Computed values

Mg$_2$Cd$_2$CoCu$_3$ (No. 123), 2/2 SL / DFT (PBEsol) / bulk modulus B 94 GPa
BaSrMg$_2$P$_2$H$_2$ (No. 156), 1/1 SL / hybrid DFT (HSE06) / ΔE$_f$ -0.88 eV atom⁻¹
WIr$_4$ (No. 87) / vdW-DF-C09 / density of electronic states g(E) within roughly 0.4 eV on either side of the Fermi level 0.864 states/eV per atom
PdNi3 (P63/mmc) / EAM (force field) / average volume per atom 12.1 Å³/atom
MgZnS$_2$ (No. 156), 3/3 SL / DFT (r2SCAN) / bulk modulus B 68 GPa
ZrPd2Zn (P63/mmc) / DFT (r2SCAN) / density of electronic states g(E) within roughly 0.4 eV on either side of the Fermi level 0.527 states/eV per atom
FeCl2, sheet, two layers, turned 180°, Cl over Cl / r2SCAN+rVV10 / lattice parameter along the a axis 3.492 angstrom / average nearest-neighbour interatomic distance 2.451 angstrom / thickness d from the bottommost to the topmost atom 9.182 angstrom / centre-to-centre interlayer spacing 6.395 angstrom
TaNbAl$_6$ (No. 129), 2/2 SL / DFT (PBEsol) / bulk modulus B 136 GPa
wurtzite InP (No. 186) / MACE-MPA-0+D3(BJ) (machine-learned potential) / C$_{44}$ 25.90 GPa / Hill-averaged Poisson ratio 0.320 / Vickers hardness (empirical model) 4.221 GPa / longitudinal wave velocity of the polycrystalline aggregate 4.752 km s⁻¹ / isotropic aggregate V$_S$ 2.445 km s⁻¹ / elastic Debye temperature θ$_D$ 275.6 K [expt.: InP (F-43m): longitudinal speed of sound = 5.13 km/s; InP (zincblende, F-43m): Poisson's ratio = 0.369 (single crystal, 300 K, stress and transverse strain within {111} plane, from measured elastic constants, ultrasonic wave velocities), Knoop hardness = 401 kgf/mm², or 3.93 GPa, transverse speed of sound = 3.1 km/s (300 K), Debye temperature = 321 K (300 K)]
NiPtSi (No. 129) / LAK (remark: doubtful: it includes the strain energy of another functional's geometry) / ΔE$_f$ -0.58 eV atom⁻¹
ScGaInAlN4 (Pm), 1 + 1 superlattice / DD-r2SCANH / median photon energy hν for optical transitions 8.013 eV
FeRuN$_4$ (No. 10), 1/1 SL / DFT (LDA) / ΔE$_f$ -0.15 eV atom⁻¹
2H-Au / EAM (force field) / C$_{44}$ 21.67 GPa / Hill-averaged Poisson ratio 0.419 / longitudinal wave velocity of the polycrystalline aggregate 3.258 km s⁻¹ / isotropic aggregate V$_S$ 1.217 km s⁻¹ / elastic Debye temperature θ$_D$ 159.8 K [expt.: Au (cubic, Fm-3m): transverse speed of sound = 1.225 km/s (0 K); Au (fcc, Fm-3m): Poisson's ratio = 0.42, Debye temperature = 165 K (0 K, calorimetric); Au (phase not stated): longitudinal speed of sound = 3.24 km/s (plate (bulk) velocity)]
BaCuSb (No. 194) / SOGGA / average volume per atom 27.7 Å³/atom
L12 TaCo$_3$ / DFT (LDA) / theoretical band gap E$_g$ 0.00 eV
Mo$_4$Co$_2$CuNi (No. 25), 1/1 SL / DFT (PBEsol) / density of electronic states g(E) within roughly 0.4 eV on either side of the Fermi level 0.832 states/eV per atom
Hf$_2$Zr$_2$RuRh$_3$ (No. 38), 1/1 SL / PET-OMat-S (machine-learned potential) / Voigt–Reuss–Hill shear modulus 58.13 GPa / Young's modulus E in the Hill approximation 156.7 GPa / highest zone-center phonon frequency of the computed cell 211.9 cm-1 / Hill-averaged Poisson ratio 0.348 / longitudinal wave velocity of the polycrystalline aggregate 4.764 km s⁻¹ / isotropic aggregate V$_S$ 2.299 km s⁻¹
LiCoIrSi (No. 166), 2/2 SL / DFT (PBEsol) / average volume per atom 11.0 Å³/atom
La$_2$Rh$_2$Pd$_2$BiSbAs$_2$ (No. 99), 1/1 SL / MS2 (remark: doubtful: it includes the strain energy of another functional's geometry) / ΔE$_f$ -0.98 eV atom⁻¹
AgInSe2 (R-3m) / DFT (r2SCAN) (remark: doubtful: the average over energy may be far from the value at the Fermi level itself, and can even change the other way) / density of electronic states g(E) within roughly 0.4 eV on either side of the Fermi level 0.268 states/eV per atom
SrMg3Ag2 (P6/mmm) / DFT (r2SCAN) / ΔE$_f$ -0.20 eV atom⁻¹
CuAgCd$_{10}$ (No. 123), 2/2 SL / EV93 / density of electronic states g(E) within roughly 0.4 eV on either side of the Fermi level 0.352 states/eV per atom
Ti$_6$AgAu (No. 200), 1/1 SL / PET-OMAD-S (machine-learned potential) / elastic Debye temperature θ$_D$ 387.7 K
ordered Ba₀.₅Ca₀.₅O₂ (Cmmm, orthorhombic), superlattice, 1/1 stacking / hybrid DFT (HSE06) / theoretical band gap E$_g$ 4.26 eV
TiNbAl$_2$ (No. 123), 2/2 SL / DFT (r2SCAN) / bulk modulus B 136 GPa
MoWSiGe3 (Cm), 2 + 2 superlattice / PET-MAD-S 1.6 (machine-learned potential) / bulk modulus B 173 GPa
IrCo$_2$Ni$_2$ (No. 85), 2/2 SL / PBEsol+DMFT / largest screened d-shell local moment in the paramagnetic phase 0.610 μ_B / instantaneous d-shell moment (maximum over sites) 1.585 μ_B / mass enhancement factor 1.774
ZrNiAuSi2 (I-4m2) / hybrid DFT (HSE06) / average volume per atom 15.2 Å³/atom
USbAsO6 (Cm), 1 + 1 superlattice / HSE06+D3(BJ) / m$_h$* (harmonic average over directions) 0.893 m_0
HoTiGe (No. 129) / PBEsol+DMFT / largest screened d-shell local moment in the paramagnetic phase 0.328 μ_B / instantaneous d-shell moment (maximum over sites) 1.661 μ_B / mass enhancement factor 1.231
Y$_2$SnGe (No. 38), 3/3 SL / PET-MAD-S 1.6 (machine-learned potential) / average volume per atom 25.3 Å³/atom
Ta3W3Au2 (R32), 1 + 1 superlattice / hybrid DFT (HSE06) / density of electronic states g(E) within roughly 0.4 eV on either side of the Fermi level 0.809 states/eV per atom